Calculated properties

With harmonic transition-state theory on r2SCAN+rVV10//rev-vdW-DF2, we obtain for the reaction Al(N(CH3)2)(acac)* → Al(N(CH3)2)* + acac* on Al-terminated θ-CuAl2(001) (acac: acetylacetonate) (remark: the same calculation in rev-vdW-DF2 missed its lab check on barriers; the surface itself rearranges; DFT didn't follow the whole path) a common logarithm of the rate constant of the back reaction in s⁻¹ per site, at 300 °C and unit coverages of 6.1. With harmonic transition-state theory on rev-vdW-DF2, we obtain for the reaction Mo(CO)5* → Mo(CO)4* + CO* on Si-terminated Mo3Si(110) (remark: this method missed its lab check on barriers; the saddle is mainly another motion than the bond's breaking) a common logarithm of the rate constant of the back reaction in s⁻¹ per site, at 300 °C and unit coverages of 2.0. Calculations on the reaction AlH2* + CuI* → AlH2I* + Cu* on Cu(111) with harmonic transition-state theory on RPBE//rev-vdW-DF2 (remark: close to its periodic image, so may depend on the cell's size; a lower minimum than the products' lies just after the saddle) yield a common logarithm of the rate constant of the back reaction in s⁻¹ per site, at 300 °C and unit coverages of 12.3. With harmonic transition-state theory on optB88-vdW//rev-vdW-DF2, we obtain for the reaction Ti(C2H5)Br3* → TiBr3* + C2H5* on Al-terminated Al3Ti(110) (remark: the same calculation in rev-vdW-DF2 missed its lab check on barriers; the program warned about an electronic state) a common logarithm of the rate constant of the back reaction in s⁻¹ per site, at 300 °C and unit coverages of 9.3.